ScMgIn (10-12) (space group P63/mmc); r2SCAN meta-GGA; work function: 3.87 eV
KCaSiO3(OH) (space group P21); r2SCAN+rVV10; ρ: 2.86 g/cm^3; signed distance to the hull of all other phases (positive above): 18 meV per atom; cohesion energy: 5.36 eV/atom
cubic BAs; G0W0 with spin-orbit coupling; computed bandgap energy: 1.99 eV [observed: band gap 1.81 eV (cubic)]
RbHgSb (space group P63/mmc); MS2; ΔEf: -0.38 eV/atom
CePtSb (space group F-43m); r2SCAN meta-GGA (remark: the magnetic order is undecided); maximum magnetic moment on an individual atom: 0.91 Bohr magnetons; saturation magnetization: 0.00 T; energy of the lowest non-ferromagnetic order relative to the ferromagnetic state: 0.0 meV per magnetic atom
TiVO4 (space group C2221); r2SCAN+U; net magnetization: 0.17 μ_B/atom
LaNiSi (space group I41md); r2SCAN meta-GGA; modulus of rigidity (G): 34 GPa; E-modulus: 92 GPa
CaVO2 (space group I41/amd); r2SCAN+U; bulk modulus B0: 146 GPa
barite-type KClO4; r2SCAN meta-GGA; net magnetization: 0.00 μ_B/atom
Pd3Ge (211) (space group I4/mcm); r2SCAN meta-GGA; work function: 4.75 eV
CrOF (space group Pmmn); r2SCAN meta-GGA; μ_0M (r2SCAN): 0.00 T
wolframite-type NiMoO4 (11-1); r2SCAN+U; surface energy per unit area: 0.86 J m-2
TmNiSn (201) (space group Pnma), spin polarisation off; r2SCAN+rVV10; surface energy per unit area: 1.59 J m-2
FeGe2 (space group I4/mcm); r2SCAN meta-GGA; ΔEf: 0.09 eV/atom
Fe5Ni7 (space group P4/mmm), double counting: fixed, bands: pbesol, kelvin: 600; PBEsol+DMFT at 600 K with a fixed double counting; magnetic-ion contribution to the states at the poorer edge of the DMFT gap (0 if there is no gap or a wide band sets it): 0.00 %
TiV2O4 (space group C2/m); r2SCAN+U; net magnetization: 0.00 μ_B/atom
alpha-Cu2As2O7; r2SCAN meta-GGA; modulus of rigidity (G): 38 GPa; E-modulus: 97 GPa
Y3Ni3Ga8 (space group Immm); r2SCAN meta-GGA; ρ: 7.01 g/cm^3; signed distance to the hull of all other phases (positive above): 31 meV per atom; cohesion energy: 4.13 eV/atom; electronic DOS g(EF): 0.39 per eV per atom
LaSiTe3 (space group R-3); r2SCAN+rVV10; atomic volume: 36.0 A^3/atom
MgMo2O4 (space group Fd-3m); r2SCAN+U; computed bandgap energy: 3.20 eV
MnGa2 (space group P4/mmm); r2SCAN meta-GGA; maximum magnetic moment on an individual atom: 3.46 Bohr magnetons; saturation magnetization: 0.00 T; Fermi-level spin polarization magnitude: 0.00 %; energy of the lowest non-ferromagnetic order relative to the ferromagnetic state: -6 meV per magnetic atom
Co2P3O10 (space group P-1); r2SCAN+U+rVV10; ΔEf: -2.03 eV/atom
Ti4AlBi2 (space group I4/mcm); r2SCAN meta-GGA; atomic volume: 20.4 A^3/atom
LiPtH3 (space group Cmcm); r2SCAN meta-GGA; bulk modulus B0: 25 GPa